Computed values

compound; space group; theory; remark; result; measured
PdPtZn6; P4/mmm; r2SCAN, from the optical spectrum; -; Drude plasma frequency 6.63 eV; -
SnS2; #163; HSE06; -; calculated E_g 2.31 eV; SnS2 (hexagonal, P-3m1): band gap 2.3 eV
TaNbSe2Br2; Pmn21; r2SCAN; -; effective mass of electrons 0.68 m0; -
LuGaF6; #14; r2SCAN; -; static k value 6.0; -
Ta2SiNS4; #164; r2SCAN+rVV10; -; cell volume per atom 16.8 Å³/atom; -
CsTe2O6; R-3m; r2SCAN; -; effective mass of electrons 0.28 m0; -
Sc2B2O5F2; #65; HSE06; -; calculated E_g 6.58 eV; -
KNbWO6; #62; r2SCAN; -; formation enthalpy -2.59 eV per atom; -
ReAl; #129; linear response in PBEsol; -; electron-phonon coupling constant 0.15; -
CsHfF5; #83; r2SCAN+rVV10; -; magnetic moment 0.00 μB per atom; -
WO3; I41md; HSE06; -; calculated direct band gap 4.56 eV; WO3 (P21/c): smallest direct gap 3.5 eV (direct optical gap, photoelectrochemical)
MgCuAs; #129; HSE06; -; "calculated direct band gap 0.36 eV; density ρ 5.43 g/cm3; signed distance to the hull of all other phases (positive above) 6 meV per atom"; -
CuBr; #225; PBEsol; -; formation enthalpy -0.06 eV per atom; CuBr (cubic, F-43m): formation enthalpy -0.544 eV/atom
Er2PdGe6; Amm2; r2SCAN; 4f moments left out; magnetic moment 0.00 μB per atom; -
V5Al; #164; r2SCAN; -; magnetic moment 0.00 μB per atom; -
Cs2KAsF6; #225; r2SCAN+rVV10; -; formation enthalpy -2.75 eV per atom; -
AcTeSe; #129; r2SCAN; -; formation enthalpy -1.88 eV per atom; -
NaAlGeO4; P63; HSE06; -; calculated E_g 5.67 eV; -
Pb3V2O8; #2; r2SCAN; -; "mean refractive index change per unit pressure 28.64 10⁻³ per GPa; max. AOFM for longitudinal acoustic waves 63.39 10⁻¹⁵ s³/kg; max. Brillouin FOM (n⁷p²/ρv) 872.7 10⁻⁹ m² s/kg"; -
RbBaP; #216; r2SCAN+rVV10; -; cell volume per atom 38.6 Å³/atom; -
Rb2GaAlF6; #225; r2SCAN; -; magnetic moment 0.00 μB per atom; -
InGa2BO6; #62; r2SCAN; -; calculated E_g 3.09 eV; -
AgTcO3; #221; r2SCAN; -; formation enthalpy -1.09 eV per atom; -
NaZnP; P4/nmm; vdW-DF3-opt2; -; "density ρ 3.56 g/cm3; signed distance to the hull of all other phases (positive above) 15 meV per atom"; -